zinc-blende cadmium telluride [F-43m, cubic], molybdenum at the cadmium position by r²SCAN+rVV10 (remark: this charge state isn't settled) → net atomic charge of Mo from Bader analysis, defect charge state +2 0.95 e, net atomic charge of Mo from Bader analysis, defect charge state +1 0.90 e, net atomic charge of Mo from Bader analysis, defect charge state 0 0.73 e